{"formula": "amorphous In-Zn oxide (In:Zn = 5:1)", "case": "In atom (bonded to 6 O; 3.27 Å from the defect) at an O vacancy (charge +2; the missing O was bonded to 4 In; nearest metals In at 2.0 Å, In at 2.5 Å, In at 2.9 Å, In at 3.0 Å and Zn at 3.2 Å)", "xc": "HSE06 on r2SCAN geometries", "remark": "such values missed their lab check, which had only other elements; a learned potential made the glass; includes a lasting rearrangement of the glass", "¹¹⁵In nuclear quadrupole coupling constant (C_Q) [MHz]": 186}